Calculated properties

According to r2SCAN, ordered Hf0.5Zr0.5Si0.5Ge0.5O4 [I-4, #82] (1 + 1 superlattice) (remark: doubtful) has a harmonic mean of the directional hole effective masses of 1.505 m_0.